MgSeO3·6H2O in R3, rhombohedral
functional: r²SCAN+rVV10
elastic constant (C15): -2.4 GPa

C18H38N4O7 in C2
functional: r²SCAN+rVV10
elastic constant (C44): 5.2 GPa
elastic constant (C55): 9.8 GPa
elastic constant (C66): 4.1 GPa
elastic constant (C15): -2.0 GPa
elastic constant (C25): -1.6 GPa
elastic constant (C35): -1.9 GPa

C30H20Cd3N14S12 in P-1
functional: r²SCAN+rVV10
elastic constant (C11): 27.4 GPa
elastic constant (C12): 9.7 GPa
elastic constant (C13): 9.0 GPa
elastic constant (C22): 22.9 GPa
elastic constant (C23): 9.5 GPa
elastic constant (C33): 18.4 GPa

Li2ZnI4 in Pnma, orthorhombic
functional: r²SCAN+rVV10
elastic constant (C44): 9.3 GPa
elastic constant (C55): 8.6 GPa
elastic constant (C66): 9.7 GPa

Pr4O4Se3 in Amm2, orthorhombic
functional: DFT (r2SCAN)
elastic constant (C44): 47.4 GPa
elastic constant (C55): 9.3 GPa
elastic constant (C66): 49.5 GPa

SrCa2Si3O9 in P-1, triclinic
functional: DFT (r2SCAN)
elastic constant (C44): 36.9 GPa
elastic constant (C55): 42.3 GPa
elastic constant (C66): 51.1 GPa
elastic constant (C14): -4.2 GPa
elastic constant (C15): -1.1 GPa
elastic constant (C16): -13.6 GPa

AsTe2 in P-3m1, trigonal
functional: r²SCAN+rVV10
remark: elastically unstable
elastic constant (C11): 75.0 GPa
elastic constant (C12): 49.1 GPa
elastic constant (C13): 58.3 GPa
elastic constant (C33): 77.3 GPa
elastic constant (C44): 4.1 GPa
elastic constant (C14): -9.7 GPa

La3NiGaS7 in P63, hexagonal
functional: DFT (r2SCAN)
elastic constant (C11): 105 GPa
elastic constant (C12): 33.7 GPa
elastic constant (C13): 48.3 GPa
elastic constant (C33): 62.5 GPa
elastic constant (C44): 34.9 GPa

MgRhPdSn in F-43m, cubic
functional: DFT (r2SCAN)
elastic constant (C11): 151 GPa
elastic constant (C12): 142 GPa
elastic constant (C44): 79.8 GPa

Ba3As2O in Pbam, orthorhombic
functional: r²SCAN+rVV10
elastic constant (C44): 29.5 GPa
elastic constant (C55): 30.6 GPa
elastic constant (C66): 18.4 GPa

FeOF3 in P-1, triclinic
functional: r²SCAN+U+rVV10
elastic constant (C24): 0.8 GPa
elastic constant (C25): 0.2 GPa
elastic constant (C26): 0.0 GPa
elastic constant (C34): 0.0 GPa
elastic constant (C35): 0.0 GPa
elastic constant (C36): 0.0 GPa

CrCoSi in Pnma, orthorhombic
functional: DFT (r2SCAN)
elastic constant (C44): 141 GPa
elastic constant (C55): 128 GPa
elastic constant (C66): 152 GPa

V6FeCo in P4/mmm, tetragonal
functional: DFT (r2SCAN)
elastic constant (C11): 266 GPa
elastic constant (C12): 144 GPa
elastic constant (C13): 82.2 GPa
elastic constant (C33): 306 GPa
elastic constant (C44): 60.0 GPa
elastic constant (C66): 110 GPa

Ta2IrS6 in C2/m, monoclinic
functional: r²SCAN+rVV10
elastic constant (C44): 58.5 GPa
elastic constant (C55): 12.2 GPa
elastic constant (C66): 12.9 GPa
elastic constant (C15): -1.7 GPa
elastic constant (C25): 2.7 GPa
elastic constant (C35): 21.7 GPa

BiVO(PO4) in P-1, triclinic
functional: r²SCAN+U
elastic constant (C11): 132 GPa
elastic constant (C12): 48.3 GPa
elastic constant (C13): 55.8 GPa
elastic constant (C22): 185 GPa
elastic constant (C23): 40.6 GPa
elastic constant (C33): 147 GPa

PbBiO(PO4) in P-1, triclinic
functional: DFT (r2SCAN)
elastic constant (C24): 2.2 GPa
elastic constant (C25): 14.5 GPa
elastic constant (C26): -4.7 GPa
elastic constant (C34): -12.0 GPa
elastic constant (C35): -18.1 GPa
elastic constant (C36): 17.5 GPa

Ba3FeRhO6 in R-3c, rhombohedral
functional: r²SCAN+U
elastic constant (C11): 196 GPa
elastic constant (C12): 89.5 GPa
elastic constant (C13): 61.1 GPa
elastic constant (C33): 237 GPa
elastic constant (C44): 41.1 GPa
elastic constant (C14): 6.2 GPa

AsS5F in P1, triclinic
functional: r²SCAN+rVV10
elastic constant (C24): -1.8 GPa
elastic constant (C25): -2.5 GPa
elastic constant (C26): -3.8 GPa
elastic constant (C34): -0.1 GPa
elastic constant (C35): 1.0 GPa
elastic constant (C36): -1.2 GPa

SnSbO4 in Cmmm, orthorhombic
functional: DFT (r2SCAN)
elastic constant (C11): 361 GPa
elastic constant (C12): 16.0 GPa
elastic constant (C13): 154 GPa
elastic constant (C22): 374 GPa
elastic constant (C23): 121 GPa
elastic constant (C33): 398 GPa

BaRhPd2In4 in R-3m, rhombohedral
functional: DFT (r2SCAN)
elastic constant (C11): 139 GPa
elastic constant (C12): 59.4 GPa
elastic constant (C13): 37.5 GPa
elastic constant (C33): 79.5 GPa
elastic constant (C44): 31.6 GPa
elastic constant (C14): -19.7 GPa

Y6Rh5Cu in Cmmm
functional: DFT (r2SCAN)
elastic constant (C11): 153 GPa
elastic constant (C12): 81.8 GPa
elastic constant (C13): 87.8 GPa
elastic constant (C22): 155 GPa
elastic constant (C23): 86.4 GPa
elastic constant (C33): 153 GPa

C8H18BrLiN2O4 in Fdd2
functional: r²SCAN+rVV10
elastic constant (C44): 3.3 GPa
elastic constant (C55): 16.5 GPa
elastic constant (C66): 7.1 GPa

Hf4PdPt3 in Pm, monoclinic
functional: DFT (r2SCAN)
elastic constant (C46): -3.7 GPa

Hf6CoCu in I4/mmm, tetragonal
functional: DFT (r2SCAN)
elastic constant (C11): 196 GPa
elastic constant (C12): 85.2 GPa
elastic constant (C13): 87.0 GPa
elastic constant (C33): 169 GPa
elastic constant (C44): 75.5 GPa
elastic constant (C66): 73.8 GPa

CrTiO3 in P1, triclinic
functional: r²SCAN+U
elastic constant (C11): 322 GPa
elastic constant (C12): 144 GPa
elastic constant (C13): 156 GPa
elastic constant (C22): 364 GPa
elastic constant (C23): 165 GPa
elastic constant (C33): 318 GPa

Y2ZrAg in P4/mmm, tetragonal
functional: DFT (r2SCAN)
elastic constant (C11): 111 GPa
elastic constant (C12): 26.6 GPa
elastic constant (C13): 52.9 GPa
elastic constant (C33): 90.6 GPa
elastic constant (C44): 44.7 GPa
elastic constant (C66): 17.9 GPa

HfPtAl2 in Cmcm, orthorhombic
functional: DFT (r2SCAN)
elastic constant (C11): 264 GPa
elastic constant (C12): 90.5 GPa
elastic constant (C13): 134 GPa
elastic constant (C22): 299 GPa
elastic constant (C23): 102 GPa
elastic constant (C33): 192 GPa

SrCuNiF6 in C2, monoclinic
functional: r²SCAN+U
elastic constant (C46): -11.5 GPa

Ba2RhTaO6 in P63/mmc, hexagonal
functional: DFT (r2SCAN)
elastic constant (C11): 264 GPa
elastic constant (C12): 93.4 GPa
elastic constant (C13): 105 GPa
elastic constant (C33): 267 GPa
elastic constant (C44): 77.1 GPa

CrTaO4 in C2/m
functional: r²SCAN+U
elastic constant (C11): 306 GPa
elastic constant (C12): 120 GPa
elastic constant (C13): 107 GPa
elastic constant (C22): 407 GPa
elastic constant (C23): 78.9 GPa
elastic constant (C33): 386 GPa

AlTi4N2S in P-6m2, hexagonal
functional: DFT (r2SCAN)
elastic constant (C11): 306 GPa
elastic constant (C12): 90.7 GPa
elastic constant (C13): 108 GPa
elastic constant (C33): 333 GPa
elastic constant (C44): 142 GPa

MgZr2Pt9 in P4/mmm, tetragonal
functional: DFT (r2SCAN)
elastic constant (C11): 326 GPa
elastic constant (C12): 175 GPa
elastic constant (C13): 179 GPa
elastic constant (C33): 323 GPa
elastic constant (C44): 121 GPa
elastic constant (C66): 118 GPa